DFT results

According to PBEsol on HSE06 geometries, C on Si's site (charge +1; spin moment 1 μB; 2.3 Å into the 4H-SiC from the interface; nearest its centre are C at 0.0 Å, C at 1.5 Å and C at 1.5 Å) in a stack of SiO2 on 4H-SiC(1-100) (remark: atoms' shifts narrowly missed their lab check; one small model of the interface) has an initial-state C 1s binding-energy shift caused by the defect (one atom 3.2 Å from the defect's centre, the lower in value of 2 sorts there) of 0.38 eV, an initial-state C 1s binding-energy shift caused by the defect (one atom 3.2 Å from the defect's centre, the higher in value of 2 sorts there) of 0.47 eV and an initial-state Si 2p binding-energy shift caused by the defect (one atom 3.2 Å from the defect's centre) of 0.90 eV.